Simulation summary

| formula | method | result |
|---|---|---|
| ML PtS₂/Nb₂CS₂ interface | r2SCAN+rVV10 | rigid work of separation 0.282 J/m²; sheet-to-surface distance 3.24 Å; WF of the contact 5.95 eV; change in vacuum level upon adsorption of the 2D material -0.145 eV |
| AlN (11-20)/cubic C (110) junction | r2SCAN+rVV10 | minimum distance across the interface d_min 1.45 Å |